rev-vdW-DF2//r2SCAN+rVV10 predicts that Hf(NO3)4 adsorbed on a full inhibitor layer of acetylacetone (enol) (bound by Hacac → C5H7O2* + ½ H2; 2.5 per nm²) on Ru(0001) (clean surface) (supercell area of 1.57 nm²) (remark: not checked against measurements; it binds more strongly between the inhibitors; the adsorbed precursor is ionized, so this holds only at about one per cell) has an E$_{ads}$ of the molecule (negative = bound) of -0.90 eV.
r2SCAN predicts that an H atom (neighbours Ga at 1.66 Å (which has 3 O), Zn at 1.78 Å (3 O), Zn at 2.20 Å (3 O); nearest O at 2.70 and 2.72 Å) at an O vacancy holding two H (charge 0; as two H on metals; the missing O was bonded to 1 In, 1 Ga and 2 Zn; nearest metals Ga at 1.8 Å, Zn at 1.8 Å, Zn at 2.5 Å, In at 2.9 Å and Zn at 3.5 Å) in amorphous In-Ga-Zn oxide (In:Ga:Zn = 1:3:6) (remark: such values missed their lab check, which had only other elements; a learned potential made the glass; includes a lasting rearrangement of the glass) has a C_Q(²H) of 0.069 MHz and an asymmetry parameter of the nuclear quadrupole interaction of 0.32.
CCSD(T)//PBE0-D3(BJ) predicts that the gas-phase reaction Ti(vinyl)(NMe2)3 → TiH(NMe2)3 + C2H2 (remark: not checked against measurements) has a reaction enthalpy change, ΔH$_{rxn}$ (298 K) of 177.8 kJ mol⁻¹.
HSE06 gives a vacant O site (VO) in monoclinic ZrO$_2$ (charge -1, spin 1/2, on the O site with 4 Zr at a mean 2.21 Å, about C1 symmetry, nucleus: Zr with 6 O at 2.03 to 2.32 Å, 3.31 Å from the atom with the most spin) (remark: not checked against measurements; the sign means little, as η is near 1) a quadrupolar coupling constant of ⁹¹Zr of -23.8 MHz and a nuclear quadrupole coupling asymmetry η of 0.92.
optB88-vdW//r2SCAN+rVV10 predicts that the reaction C5H13O2Si* + H2O → C5H14O2Si + OH* at a full inhibitor layer of trimethoxy(propyl)silane (bound by Si(nPr)(OMe)3 → SiC5H13O2* + CH2O* + ½ H2; 2.0 per nm²) on W(110) (clean surface) (supercell area of 1.48 nm²) (remark: r2SCAN+rVV10 missed its lab check on layers' densities and losses; a higher saddle may lie on the way; the reference surface relaxed to a lower form) has an activation barrier from the adsorbed state of 0.35 eV and a transition-state energy relative to the separated reactants of 0.04 eV.
r2SCAN+rVV10//rev-vdW-DF2 gives dissociation of adsorbed C$_2$H$_2$ into 2 adsorbed CH on Ir(111) at a C precoverage of 3.9 nm⁻² (A = 1.03 nm²) (remark: the same calculation in rev-vdW-DF2 missed its lab check on clean surfaces' barriers; the search may have missed a lower arrangement of the layer; the barrier may be far too high, as the top wasn't joined to the reactant; any barrier to entering the layer is left out; no saddle, as the path falls straight to the products) an E$_{max}$ of the proposed path vs. gas-phase reactant of -1.97 eV.
ωB97X-D3(BJ) gives gaseous CF3NO⁻ (doublet, anion of: trifluoronitrosomethane) a lowest F Hirshfeld atomic charge of -0.15 e, a most positive Hirshfeld charge on a single F atom of -0.14 e, a Hirshfeld atomic charge of C of 0.15 e, a Hirshfeld atomic charge of N of -0.33 e, a Hirshfeld atomic charge of O of -0.38 e and a minimum F atomic spin population (Hirshfeld) of 0.01.
RPBE on r2SCAN geometries gives one impact of a neutral 5 eV F atom on clean (100) surface of silicon with buckled dimers in a p(2×2) arrangement (incident along the normal, on a line that passes 1.79 Å from Si at the top and 0.84 Å from Si 1.4 Å below the top, slab at 0 K, at the moment of the greatest force on the projectile) (remark: not checked against measurements; one trajectory, not a mean) a potential energy relative to the slab at rest and the projectile at infinity of -0.44 eV.
harmonic transition-state theory on rev-vdW-DF2 gives the reaction Rh(acac)3* → Rh(acac)2* + acac* on Si-terminated MnP-type RhSi(011) (axes b < a < c) precovered with 2.5 N(CH3)2 per nm² (1.58 nm² cell, acac: acetylacetonate) (remark: this method missed its lab check on clean surfaces' barriers; a lower path may have been missed; may be too fast, as any rise to the separated fragments isn't counted) a log10 of the rate constant of the forward reaction in s⁻¹ at 200 °C of -1.9, a log10 of the rate constant of the forward reaction in s⁻¹ at 300 °C of 0.2 and a log10 of the rate constant of the forward reaction in s⁻¹ at 400 °C of 1.7.
scalar-relativistic r2SCAN gives the Be–Fe pair (neutral atoms, isolated) (in the lowest electronic state located) a highest occupied orbital eigenvalue ε$_H$ at 0.35 Å of -4.10 eV, a highest occupied orbital eigenvalue ε$_H$ at 0.4 Å of -3.36 eV, a highest occupied orbital eigenvalue ε$_H$ at 0.45 Å of -2.82 eV, a highest occupied orbital eigenvalue ε$_H$ at 0.5 Å of -2.47 eV, a highest occupied orbital eigenvalue ε$_H$ at 0.6 Å of -2.13 eV and a highest occupied orbital eigenvalue ε$_H$ at 0.7 Å of -2.05 eV.
r2SCAN with half a core hole gives an O atom (neighbours Zn at 1.92 Å (which has 4 O), Ga at 1.99 Å (5 O), In at 2.05 Å (4 O), Zn at 2.14 Å (5 O); 1.76 Å from the defect) at an O vacancy (charge +2; the missing O was bonded to 2 In and 2 Zn; nearest metals Zn at 1.6 Å, Zn at 1.9 Å, In at 2.5 Å, In at 2.6 Å and Ga at 3.0 Å) in amorphous InGaZnO4 (cooled at 270 K/ps) (remark: such values missed their lab check; a learned potential made the glass; includes a lasting rearrangement of the glass) an O K-edge absorption onset shift relative to the same atom without the defect of -0.44 eV and an O K-edge XANES centroid shift (same atom, with defect minus without) of 0.13 eV.
rev-vdW-DF2 predicts that the Si$_3$H$_8$ adsorbate on the Si/Ti-terminated Ti$_5$Si$_3$(0001) facet (remark: this method missed its lab check; the program warned about an electronic state) has a ΔE$_{ads}$ (negative for stable adsorption) of -2.64 eV and a formation energy referenced to gas-phase SiH$_4$ and H$_2$ of -2.48 eV.
PBEsol ΔSCF on HSE06 geometries predicts that a Ga atom (bonded to 1 H at 1.55 Å, 1 O at 1.91 Å and 2 As at 2.46 to 2.58 Å; 0.5 Å into the In0.5Ga0.5As from the interface) in a stack of Al$_2$O$_3$/In$_{0.5}$Ga$_{0.5}$As(001) stack (cation-terminated substrate) (remark: atoms' shifts narrowly missed their lab check; one small model of the interface; the alloy is an ordered stand-in) has a Ga 2p binding energy shift relative to the average inside the In$_{0.5}$Ga$_{0.5}$As layer of -0.05 eV, an initial-state Ga 2p CLS (vs. In$_{0.5}$Ga$_{0.5}$As interior average) of -0.46 eV and a screening contribution to the Ga 2p binding energy shift relative to the average in the In$_{0.5}$Ga$_{0.5}$As interior of 0.41 eV.
LC-ωPBE-D3(BJ)/SMD//B3LYP-D4 with no outer waters and a literature proton hydration energy gives the aqueous equilibrium [Ni(C2H3N3)(H2O)5]²⁺ ⇌ [Ni(C2H2N3)(H2O)5]⁺ + H⁺ (ligand, in any protonation state: 1,2,4-triazole) (remark: the same calculation in ωB97M-V/SMD missed its lab check; the method's mean absolute error on like measurements is 4.1 log units) a −log K$_a$ at 25 °C of 7.5.
B3LYP-D4/C-PCM gives the second transition state in the aqueous cleavage of the Si-N bond of SiH-NH at a corner of the cage Si4(NH)6, whose other corners bear H (a cluster model of silicon nitride) by HF with H3O⁺ (3 further explicit waters, etchant at 1 mol/L, its parts already together, associative path; at this point: Si-N breaks) a Si–N_LG distance (LG: leaving group) of 2.464 angstrom and a magnitude of the imaginary vibrational frequency of 109 cm⁻¹.
a mean-field microkinetic model on r2SCAN+rVV10//rev-vdW-DF2 (worse than guessing on published processes) predicts that thermal ALD of Rh on Rh(111) from RhH(PF3)4, then N2O (doses: 10 Pa for 2 s then 100 Pa for 10 s, with 5 s purges) (remark: this model missed its lab check; the slab's lower magnetic state isn't used; unlimited, CVD-like growth from an endless supply of gas, with solid Rh2O3 favoured; the precursor alone deposits more if its residues can form a compound) has a net Rh atom uptake per ALD cycle at 400 °C of 0.24 atoms/nm².
PBEsol ΔSCF on r2SCAN+rVV10 geometries predicts that a Cl atom (in C10H10ClHf; bonded to Hf; accepting 2 H bonds from O) of the adsorbed product of the step O-H* + HfCp2Cl2 → O-Hf(C5H5)2Cl* + HCl on low-cristobalite SiO$_2$ (101) facet terminated by single silanols at 4.9/nm² (at a coverage of 0.61/nm²) (remark: not checked against measurements; the product may have lower forms) has a core-level Cl 2p3/2 binding-energy shift (relative to Cl bonded to Hf in gaseous HfCp2Cl2) of 0.59 eV.
ωB97M-V/C-PCM//B3LYP-D4 gives the splitting of the Ge-H bond of the SiGe model compound GeH(SiH$_3$)$_2$-H by the F⁻ anion in water (1 M etchant, +3 explicit H2O, direct reaction, no adduct formed) (remark: this method missed its lab check; ωB97M-V's barriers for Ge and SiGe are far above those from measured etch rates) a maximum Gibbs energy rise from the reactants or any minimum to a later transition state at 25 °C of 183.2 kJ mol⁻¹ and a log10 of the Eyring rate constant per bond (s⁻¹) at 25 °C and 1 M etchant of -19.3.
scalar-relativistic r2SCAN gives the B–Fe pair (neutral atoms, isolated) (energy: CM frame, scattering: classical, potential: repulsive part, state: lowest found) (remark: not checked against measurements) a momentum-transport cross section for collisions at 100 eV of 1.72 Å², a momentum-transport cross section for collisions at 300 eV of 0.980 Å², a momentum-transport cross section for collisions at 1000 eV of 0.430 Å² and a momentum-transport cross section for collisions at 3000 eV of 0.174 Å².
r2SCAN+rVV10 predicts that the reaction O-H* + MoO2Cl2 → O-MoO2Cl* + HCl at a full inhibitor layer of (dimethylamino)trimethylsilane (bound by SiMe3(NMe2) + H* → SiC3H9* + C2H7N; 2.5 per nm²), less one molecule per cell, on a-HfO$_2$ with a surface OH coverage of 6.7 per nm² (supercell area of 1.19 nm²) (remark: not checked against measurements; one patch of a glass that a learned potential made) has a transition-state energy relative to the separated reactants of -0.85 eV, an activation barrier from the adsorbed state of 0.75 eV, a ΔE$_{TS}$, inhibited minus uninhibited surface, each at its best site of 0.26 eV, a reaction energy from the separated reactants to the adsorbed products of -1.16 eV and a ΔE$_{rxn}$ (separated reactants → separated products) of -0.74 eV.
PBEsol on rescaled r2SCAN geometries predicts that an isolated [111] wire in vacuum, 0.78 nm in diameter, of Al$_3$Sc (space group Pm-3m) (20 atoms per unit cell, composition Al$_{15}$Sc$_5$, T = 300 K, transport along the wire axis) (remark: not checked against measurements; run without spin, though it may be magnetic) has a ballistic conductance of 1.50 G₀, a Sharvin conductance per unit area of 0.243 ×10¹⁵ S/m², a ballistic conductance per unit area relative to bulk of 0.441 and a σ/σ$_{bulk}$ (same constant τ) of 0.0989.
PBEsol on rescaled r2SCAN geometries gives a free-standing (110) nanofilm (thickness 0.21 nm) of RuAl (space group Pm-3m) (number of atomic layers N = 1) (remark: this method missed its lab check on elements' work functions) a WF of 4.83 eV.
ωB97M-V/C-PCM//B3LYP-D4 predicts that the aqueous-phase peracetic acid oxidation of the Si-Ge bond in a Si(GeH$_3$)(OH)$_2$-GeH$_3$ cluster representing SiGe (stepwise oxidation mechanism, 3 additional explicit waters, etchant concentration 1 mol/L) (remark: this method missed its lab check; the change with temperature is unreliable; ωB97M-V's barriers for Ge and SiGe are far above those from measured etch rates) has a log10 of the Eyring rate constant per bond (s⁻¹) at 80 °C and 1 M etchant of -1.5.
ωB97M-V/SMD//B3LYP-D4 gives the transition state in the aqueous cleavage of the Hf-N bond of Hf(OH)3-NH2 (a cluster model of the oxidised surface of a nitride of Hf) by acid hydrolysis with H3O⁺ (3 further explicit waters, etchant at 1 mol/L, hydrolysis; at this point: Hf-N breaks) a Wiberg bond order (WBO) of the hafnium–nitrogen bond to the leaving group of 0.08, an intrinsic atomic orbital partial charge on the central hafnium atom of 1.78 e and a partial charge on the leaving nitrogen from intrinsic atomic orbital analysis of -0.84 e.
r2SCAN+rVV10 gives the reaction N-H* + ZrCl4 → N-ZrCl3* + HCl (first ligand exchange) on NH$_2$/NH-terminated β-Si$_3$N$_4$(0001) (6.0 NH$_2$ nm⁻², 6.0 NH nm⁻²) (surface supercell of 1.50 nm²) (remark: this method missed its lab check on barriers; a higher saddle may lie on the way; other bonds change too) an activation energy from the adsorbed state of 1.09 eV and an overall energy barrier including desorption (largest rise from any state to a later one) of 1.32 eV.
RPBE gives a 6-atom In cluster on Mo(110) (unreacted with the surface) (remark: the same calculation in r2SCAN+rVV10 missed its lab check; a larger cell may hold a lower, longer shape) an energy of the heaped or upright form less the flat-lying form of 0.79 eV.
ωB97M-V/SMD//B3LYP-D4 with no outer waters gives [Ru(CH$_3$N$_5$)(OH)(H$_2$O)$_4$]²⁺ + CH$_2$N$_5$⁻ = [Ru(CH$_3$N$_5$)$_2$(OH)$_2$(H$_2$O)$_2$]⁺ + H$_2$O (aqueous) (ligand, in any protonation state: 5-aminotetrazolate) (remark: this method missed its lab check; the method's mean absolute error on like measurements is 8.1 log units) a log K for binding at 25 °C of 14.4 and a standard free energy of reaction (ΔG°_r, 25 °C) of -82.2 kJ mol⁻¹.
HSE06 gives an O vacancy near the interface of amorphous SiO2 on amorphous InGaZnO4 (model 2) (6.6 Å into the amorphous InGaZnO4 from interface 1, at a site bonded to 3 Ga + 1 In) (remark: one site in one model; the glass itself may hold the carrier; a nearby site is lower; a lower state of another sort isn't counted; a lower structure may be missing; this method missed its lab check; includes rebonding) a 1D configuration coordinate offset ΔQ, charge states +2/0 of 15.6 amu^½ Å.
PBEsol (partly with r2SCAN force constants) + T-matrix and Boltzmann transport gives Ca on the Al site (CaAl) in α-Al$_2$O$_3$ (charge state -1, free-carrier scattering neglected, directionally averaged) (remark: the same calculation in r2SCAN missed its lab check on dopants that give free carriers; the defect's scattering is probably a little low) a concentration of defects at which the phonon thermal conductivity at room temperature falls by 10% of 4e+19 per cm³ and a concentration of defects at which the phonon thermal conductivity at room temperature falls by 50% of 8e+20 per cm³.
r2SCAN gives the contact between (111)-oriented fcc Cu and (110)-oriented CsCl-type OsSi (stacking listed from the bottom, 18:8 coincidence supercell, up to 1.5% strain, close-packed rows aligned) (remark: an idealized interface) a vertical spacing between the top Cu plane and the bottom OsSi plane of 2.23 angstrom, a shortest cross-interface Cu-Si distance, bottom Cu to top OsSi of 2.36 angstrom and a shortest cross-interface Cu-Os distance, bottom Cu to top OsSi of 2.54 angstrom.
HISS + one-dimensional multiphonon theory with HSE06 coupling predicts that Ga on P's site in zinc-blende InP (space group F-43m) (net spin 2 μB at charge +2 and 3 μB at charge +1) (remark: one charge is never the lowest (negative U); the same atoms are lower as another defect; the spin is unsure; such values missed their lab check badly, and real capture can be far faster) has a σ$_p$(T = 300 K) for direct multiphonon capture of a hole at a defect of charge +1 of 8e-16 cm².
HISS predicts that interstitial H near the interface of SiO2 on 4H-SiC(1-100) (0.1 Å into the 4H-SiC from interface 1, bonded to 1 O at charge +1, bonded to 1 O at charge -1, Fermi level at the VBM of 4H-SiC, against H2 molecules) (remark: one site in one model; its depth differs with its charge; not checked against measurements) has an E$_{form}$(q = +1) of -1.41 eV.